First-principles data

When Pd2GeSi(100) surface (space group P21) (14.8 Å thick film) is calculated with PW91, the average DOS within approximately ±0.2 eV of the Fermi level is 0.345 states/eV per atom. When Ta2Nb3N5(010) surface (space group Amm2) (22.2 Å thick film) is calculated with GGA-PBE, the average DOS within approximately ±0.2 eV of the Fermi level is 0.263 states/eV per atom. When a sheet of ZrTiSe3Te (space group Pm) (5 layers) is calculated with PBE+D3(BJ) (remark: doubtful: differences from other cells or methods may come from unequal k-meshes, smearings or other settings), the average DOS within approximately ±0.2 eV of the Fermi level is 0.273 states/eV per atom. When AlIr(11-20) surface (space group R-3m) (8.4 Å thick film) is calculated with r²SCAN (remark: doubtful), the average DOS within approximately ±0.2 eV of the Fermi level is 0.555 states/eV per atom. When the (11-20) surface of CoAg (space group P-6m2) (8.0 Å film) is calculated with r²SCAN, the average DOS within approximately ±0.2 eV of the Fermi level is 0.675 states/eV per atom, the spin polarization ratio near the Fermi energy is -46.75 % and the largest atomic spin magnetic moment is 1.998 Bohr magnetons. When TaSi2(001) surface (space group I4/mmm) (4.1 Å thick film) is calculated with GGA-PBE, the average DOS within approximately ±0.2 eV of the Fermi level is 0.787 states/eV per atom. We ran r²SCAN on NiCu5(100) surface (space group C2/m) (6.1 Å thick film) and found that its average DOS within approximately ±0.2 eV of the Fermi level is 0.464 states/eV per atom. We ran GGA-PBE on a (110) surface slab of Fe3Ni2 (~8 Å thick ({321} of the parent cubic lattice)) and found that its average DOS within approximately ±0.2 eV of the Fermi level is 1.078 states/eV per atom, its spin polarization ratio near the Fermi energy is -66.43 % and its largest atomic spin magnetic moment is 2.818 Bohr magnetons. When RuAl (space group P213) is calculated with DFT-LDA, the average DOS within approximately ±0.2 eV of the Fermi level is 0.744 states/eV per atom. We ran GGA-PBEsol on MoRu (space group P-6m2) and found that its average DOS within approximately ±0.2 eV of the Fermi level is 0.890 states/eV per atom and its Fermi velocity averaged over the Fermi surface is 5.108 10⁵ m/s. When TaNbRu2(110) surface (space group P4/mmm) (8.7 Å thick film) is calculated with DFT-LDA, the average DOS within approximately ±0.2 eV of the Fermi level is 1.027 states/eV per atom. We ran GGA-PBE on CuAl7(11-20) surface (space group R-3m) (5.7 Å thick film) and found that its average DOS within approximately ±0.2 eV of the Fermi level is 0.456 states/eV per atom. We ran GGA-PBEsol on SrAg2 (space group Imma) and found that its average DOS within approximately ±0.2 eV of the Fermi level is 0.355 states/eV per atom. We ran AM05 on YAlSi(100) surface (space group Cmcm) (4.0 Å thick film) and found that its average DOS within approximately ±0.2 eV of the Fermi level is 0.469 states/eV per atom. We ran GGA-PBE on LaRhGe3(100) surface (space group I4mm) (8.9 Å thick film) (remark: doubtful) and found that its average DOS within approximately ±0.2 eV of the Fermi level is 0.475 states/eV per atom. We ran DFT-LDA on a 2D slab of Sn2CuO3 (space group P4/nmm) (2 layers thick) and found that its average DOS within approximately ±0.2 eV of the Fermi level is 0.215 states/eV per atom. We ran GGA-PBE on the (11-20) surface of CoPtSi4 (space group R-3m) (5.8 Å film) and found that its average DOS within approximately ±0.2 eV of the Fermi level is 0.483 states/eV per atom. We ran PW91 on Hf2ZrTi2N5(110) surface (space group I4/mmm) (8.8 Å thick film) and found that its average DOS within approximately ±0.2 eV of the Fermi level is 0.441 states/eV per atom. When a 2D slab of 1T-Nb2CS2 (2 layers thick) is calculated with DFT-LDA, the average DOS within approximately ±0.2 eV of the Fermi level is 0.259 states/eV per atom. We ran RPBE on RhPb2(101) surface (space group I4/mcm) (8.8 Å thick film) and found that its average DOS within approximately ±0.2 eV of the Fermi level is 0.574 states/eV per atom. When the (10-10) surface of TaMoN2 (space group P-3m1) (10.0 Å film) is calculated with GGA-PBE, the average DOS within approximately ±0.2 eV of the Fermi level is 0.424 states/eV per atom. We ran GGA-PBEsol on MnP-type PtGe (space group Pnma) and found that its average DOS within approximately ±0.2 eV of the Fermi level is 0.243 states/eV per atom. When the (10-10) surface of MgYTl (space group P-62m) (19.6 Å film) is calculated with GGA-PBE, the average DOS within approximately ±0.2 eV of the Fermi level is 0.507 states/eV per atom. When γ-TiCu(001) surface (space group P4/nmm) (17.5 Å thick film) is calculated with r²SCAN, the average DOS within approximately ±0.2 eV of the Fermi level is 0.878 states/eV per atom.